Relaxed structures from a DFT study of the reaction AlCl3(g) → AlCl2* + Cl* (dissociative adsorption; AlCl2 goes to the In atom and Cl to the N atom) at two bonded surface atoms (bare In and bare N) on clean InN(11-20)

They can include metastable forms and reference structures, such as a clean host or a free molecule. Learned potentials proposed many of the starting structures, and made any amorphous part.

A slab (AlCl3H16In40N40), relaxed in r2SCAN+rVV10 with the first 32 atoms held:
100
Lattice="12.2549 0 0 0 11.4112 0 0 0 25" pbc="T T F"
H 4.277 2.294 6
H 10.405 2.294 6
H 1.85 5.147 6
H 7.978 5.147 6
H 4.277 8 6
H 10.405 8 6
H 1.85 10.852 6
H 7.978 10.852 6
H 1.5 2.487 6.607
H 7.627 2.487 6.607
H 4.628 5.34 6.607
H 10.755 5.34 6.607
H 1.5 8.193 6.607
H 7.627 8.193 6.607
H 4.628 11.046 6.607
H 10.755 11.046 6.607
In 1.021 0 7.436
In 7.149 0 7.436
N 1.021 2.165 7.436
N 7.149 2.165 7.436
In 5.106 2.853 7.436
In 11.234 2.853 7.436
N 5.106 5.018 7.436
N 11.234 5.018 7.436
In 1.021 5.706 7.436
In 7.149 5.706 7.436
N 1.021 7.87 7.436
N 7.149 7.87 7.436
In 5.106 8.558 7.436
In 11.234 8.558 7.436
N 5.106 10.723 7.436
N 11.234 10.723 7.436
In 4.053 0.036 9.193
In 10.187 0.037 9.195
N 4.11 2.202 9.23
N 10.24 2.199 9.23
In 2.067 2.896 9.195
In 8.202 2.889 9.191
N 2.011 5.059 9.237
N 8.141 5.051 9.231
In 4.052 5.748 9.195
In 10.185 5.745 9.194
N 4.118 7.908 9.238
N 10.238 7.906 9.227
In 2.072 8.592 9.197
In 8.199 8.599 9.191
N 2.016 10.756 9.228
N 8.144 10.761 9.228
In 1.008 0.042 10.98
In 7.127 0.044 10.97
N 1.052 2.211 10.964
N 7.168 2.212 10.96
In 5.123 2.893 10.974
In 11.257 2.891 10.979
N 5.086 5.063 10.984
N 11.2 5.057 10.963
In 0.991 5.749 10.997
In 7.132 5.765 10.967
N 1.045 7.915 10.964
N 7.165 7.924 10.957
In 5.119 8.614 10.999
In 11.252 8.6 10.976
N 5.077 10.782 10.968
N 11.215 10.768 10.962
In 4.021 5.776 12.727
N 10.199 7.893 12.741
N 8.169 10.765 12.747
In 4.066 0.034 12.794
In 10.203 0.032 12.782
N 4.085 2.218 12.771
N 10.221 2.193 12.757
In 2.041 2.896 12.795
In 8.201 2.876 12.765
N 8.151 5.035 12.754
N 2.02 5.055 12.773
In 10.209 5.738 12.789
N 4.099 7.917 12.781
In 2.051 8.585 12.795
In 8.18 8.607 12.774
N 2.043 10.749 12.758
In 0.821 0.132 14.331
In 6.983 0.157 14.326
In 5.299 2.945 14.338
In 11.406 3.024 14.347
In 7.048 5.906 14.319
In 11.401 8.698 14.322
In 5.224 8.725 14.446
N 1.034 2.166 14.52
N 7.21 2.215 14.541
N 5.062 5.066 14.546
N 11.197 5.062 14.537
In 0.886 5.843 14.453
N 1.046 7.909 14.54
N 7.166 7.933 14.515
N 11.17 10.738 14.544
N 5.075 10.794 14.55
Al 4.37 5.456 16.197
Cl 2.311 4.723 16.41
Cl 4.174 7.612 16.577
Cl 5.57 4.517 17.669

A slab (AlCl3H16In40N40), relaxed in r2SCAN+rVV10 with the first 32 atoms held:
100
Lattice="12.2549 0 0 0 11.4112 0 0 0 25" pbc="T T F"
H 4.277 2.294 6
H 10.405 2.294 6
H 1.85 5.147 6
H 7.978 5.147 6
H 4.277 8 6
H 10.405 8 6
H 1.85 10.852 6
H 7.978 10.852 6
H 1.5 2.487 6.607
H 7.627 2.487 6.607
H 4.628 5.34 6.607
H 10.755 5.34 6.607
H 1.5 8.193 6.607
H 7.627 8.193 6.607
H 4.628 11.046 6.607
H 10.755 11.046 6.607
In 1.021 0 7.436
In 7.149 0 7.436
N 1.021 2.165 7.436
N 7.149 2.165 7.436
In 5.106 2.853 7.436
In 11.234 2.853 7.436
N 5.106 5.018 7.436
N 11.234 5.018 7.436
In 1.021 5.706 7.436
In 7.149 5.706 7.436
N 1.021 7.87 7.436
N 7.149 7.87 7.436
In 5.106 8.558 7.436
In 11.234 8.558 7.436
N 5.106 10.723 7.436
N 11.234 10.723 7.436
In 4.054 0.04 9.19
In 10.185 0.039 9.193
N 4.113 2.204 9.23
N 10.241 2.201 9.229
In 2.071 2.896 9.194
In 8.202 2.89 9.191
N 2.009 5.058 9.242
N 8.139 5.053 9.235
In 4.053 5.741 9.2
In 10.184 5.745 9.197
N 4.112 7.902 9.232
N 10.237 7.906 9.226
In 2.07 8.594 9.193
In 8.198 8.598 9.191
N 2.016 10.759 9.228
N 8.143 10.76 9.228
In 7.128 0.045 10.972
In 1.004 0.05 10.975
N 1.049 2.217 10.964
N 7.172 2.213 10.959
In 5.127 2.895 10.978
In 11.257 2.903 10.975
N 5.084 5.065 10.992
N 11.199 5.069 10.972
In 0.995 5.75 11.004
In 7.135 5.754 10.984
N 1.043 7.915 10.954
N 7.161 7.915 10.953
In 5.116 8.599 10.983
In 11.251 8.6 10.975
N 5.082 10.765 10.958
N 11.215 10.769 10.958
N 4.075 2.197 12.74
N 10.2 7.899 12.743
N 8.18 10.748 12.736
In 4.058 0.031 12.766
In 10.202 0.053 12.771
N 10.231 2.211 12.753
In 2.044 2.896 12.794
In 8.201 2.889 12.77
N 2.019 5.059 12.794
N 8.146 5.052 12.785
In 4.033 5.745 12.761
In 10.205 5.742 12.806
N 4.086 7.9 12.781
In 2.041 8.599 12.779
In 8.182 8.592 12.763
N 2.033 10.76 12.755
In 0.831 0.159 14.339
In 7.03 0.151 14.332
In 11.415 3.033 14.348
In 11.382 8.746 14.316
In 5.275 8.762 14.345
In 5.264 2.817 14.373
In 0.879 5.883 14.447
In 7.005 5.879 14.37
N 1.053 2.197 14.541
N 7.233 2.201 14.525
N 5.065 4.983 14.532
N 7.164 7.918 14.516
N 1.017 7.951 14.508
N 5.094 10.806 14.524
N 11.168 10.787 14.544
N 11.207 5.071 14.552
Al 4.455 5.031 16.255
Cl 2.436 5.747 16.639
Cl 4.315 2.881 16.801
Cl 5.856 6.087 17.461
